Calculated properties

Formula & Space group & Case & Theory & Remark & Result \\
\hline
m-hafnium dioxide & - & interstitial H neighboring a C substitutional on O, on the O site with 4 Hf neighbours at a mean 2.20 Å, net spin 1 μB at charge 0 and 0 μB at charge -1, in a metastable form at charge 0 & HISS + one-dimensional multiphonon theory with HSE06 coupling & one charge is never the lowest (negative U); such values missed their lab check badly, and real capture can be far faster & electron capture cross section by direct multiphonon emission at room temperature for the defect in charge state 0 1.7e-24 cm² \\
4H-silicon carbide & P6_3mc & interstitial N neighboring interstitial H, net spin 1 μB at charge +1 and 0 μB at charge 0 & DD-r2SCAN + one-dimensional multiphonon theory with HSE06 coupling & such values missed their lab check badly, and real capture can be far faster & hole capture cross-section σp at room temperature via direct multiphonon emission, defect charge q = 0 before capture 1.8e-15 cm² \\
gallium(III) nitride & - & missing N atom neighboring an In substitutional on Ga, net spin 0 μB at charge +1 and 1 μB at charge 0 & HSE06 + one-dimensional multiphonon theory & other routes probably dominate; such values missed their lab check badly, and real capture can be far faster & electron capture cross section by direct multiphonon emission at room temperature for the defect in charge state +1 3.2e-17 cm²; electron capture cross section by direct multiphonon emission at 150 K for the defect in charge state +1 9.8e-18 cm²; electron capture cross section by direct multiphonon emission at 450 K for the defect in charge state +1 4.7e-17 cm²; electron capture coefficient Cn at room temperature by direct multiphonon capture, initial charge state +1 8.3e-10 cm³/s; local Arrhenius activation energy of the electron-capture cross-section σn at about 300 K, trap charge +1 before capture 0.03 eV \\
β-silicon nitride & - & missing N atom neighboring a Mg substitutional on Si, on the N site with 3 Si neighbours at a mean 1.73 Å, net spin 0 μB at charge +1 and 1 μB at charge 0 & HSE06 + one-dimensional multiphonon theory & one charge is never the lowest (negative U); from an extrapolated curve; other routes probably dominate; depends on where the coupling is taken; such values missed their lab check badly, and real capture can be far faster & electron capture cross section by direct multiphonon emission at room temperature for the defect in charge state +1 5.2e-21 cm²; electron capture cross section by direct multiphonon emission at 150 K for the defect in charge state +1 5.9e-22 cm²; electron capture cross section by direct multiphonon emission at 450 K for the defect in charge state +1 3.8e-20 cm²; electron capture coefficient Cn at room temperature by direct multiphonon capture, initial charge state +1 7.2e-14 cm³/s; local Arrhenius activation energy of the electron-capture cross-section σn at about 300 K, trap charge +1 before capture 0.12 eV \\